DFT results

Si₂CGe [P4̄m2], ε_[110] = -1%, uniaxial; PBE; cell volume per atom 15.4 Å^3/atom